{"formula": "IrLaPdSi2", "sg": "I-4m2, #119", "xc": "r2SCAN", "states at the Fermi level [per eV per atom]": 0.71}
{"formula": "CMnSc2Zn", "sg": "P4/mmm, #123", "xc": "r2SCAN", "states at the Fermi level [per eV per atom]": 0.51}
{"formula": "PuRuAsH2", "sg": "Cmcm", "xc": "r2SCAN", "states at the Fermi level [per eV per atom]": 0.51}
{"formula": "AuNb2Se4", "sg": "P3m1, #156", "xc": "r2SCAN+rVV10", "states at the Fermi level [per eV per atom]": 0.48}